According to r²SCAN, Y5Rh4Ga [P4/mmm] has an interband ε2 (3 eV) of 10 and an interband ε2 (5 eV) of 9.5.